## MgZn$_{7}$Se$_{8}$ in F-43m, no. 216, P interstitial, atomically ordered alloy
HSE06 results
remark: a lower state may be missing; the guest may have taken a host atom's site; a further charge may be stable; this method missed its lab check
q$_{max}$ (stable charge states): 3 e

## trigonal YOF, Rh substitutional on Y
DD-RSH-CAM results
remark: the carriers may be the host's own; a charge may not be stable; a further charge may be stable
q$_{max}$ (stable charge states): 3 e
lowest stable charge state: -4 e

## cubic SrTiO$_{3}$, Cd substitutional on Sr
r2SCAN with HSE06 band edges results
remark: the carriers may be the host's own; a charge may not be stable
q$_{max}$ (stable charge states): 2 e

## rutile TiO2 in P42/mnm, Cu on Ti's site
DD-RSH-CAM results
remark: this method missed its lab check
q$_{max}$ (stable charge states): 1 e

## vacancy of Mo beside O on Se's site in free-standing monolayer 2H-MoSe2
HSE06 results
remark: a charge is only barely stable
upper end of the range of stable charges: 1 e
most negative stable charge state: -2 e

## Al$_{7}$BN$_{8}$ in Cm, no. 8, Cr substitutional on Al, atomically ordered alloy, substitution at the 4b Wyckoff site, 4 neighbouring N atoms, average site–N distance 1.90 Å
DD-RSH-CAM results
remark: a charge may not be stable; this method missed its lab check
q$_{max}$ (stable charge states): 3 e

## HfZrO$_{4}$ in P2$_{1}$, no. 4, Bi substitutional on Hf, atomically ordered alloy
HSE06 results
remark: this method missed its lab check
q$_{max}$ (stable charge states): 1 e
lowest stable charge state: -1 e

## Al$_{4}$Sb$_{3}$As in P-43m, no. 215, Ag substitutional on Al, atomically ordered alloy
r2SCAN+rVV10 with HSE06 band edges results
q$_{max}$ (stable charge states): 0.00 e
lowest stable charge state: -2 e

## InAl$_{3}$As$_{4}$ in P-43m, no. 215, Mg substitutional on Al, atomically ordered alloy
HSE06 results
remark: not checked against measurements
q$_{max}$ (stable charge states): 0.00 e
lowest stable charge state: -1 e

## ferroelectric LiTaO$_{3}$ in R3c, no. 161, Au substitutional on Li
r2SCAN with HSE06 band edges results
remark: a further charge may be stable
q$_{max}$ (stable charge states): 4 e
lowest stable charge state: 0.00 e

## cubic BAs, Er substitutional on B
HSE06 results
remark: a charge may not be stable
q$_{max}$ (stable charge states): 2 e

## zinc-blende ZnS in F-43m, Zr on Zn's site
r2SCAN with HSE06 band edges results
q$_{max}$ (stable charge states): 2 e
lowest stable charge state: 0.00 e

## MgZn$_{3}$Se$_{4}$ in P-43m, no. 215, Nb substitutional on Zn, atomically ordered alloy
r2SCAN with HSE06 band edges results
remark: a charge may not be stable
q$_{max}$ (stable charge states): 3 e

## ScAl$_{7}$N$_{8}$ in Cm, no. 8, Ir substitutional on Al, atomically ordered alloy, substitution at the 2a Wyckoff site, 4 neighbouring N atoms, average site–N distance 1.91 Å
DD-RSH-CAM results
remark: a charge may not be stable; the carriers may be the host's own
q$_{max}$ (stable charge states): 3 e

## GeSi$_{3}$ in P-4m2, no. 115, Ni substitutional on Si, ordered alloy, 4-fold Si-coordinated 1c site, mean host bond length 2.36 Å
HSE06 results
remark: a charge may not be stable; this method missed its lab check
q$_{max}$ (stable charge states): 1 e

## adatom of N on free-standing monolayer ZrNCl (β)
dielectric-dependent range-separated hybrid r2SCAN results
remark: a further charge may be stable
upper end of the range of stable charges: 1 e
most negative stable charge state: 0.00 e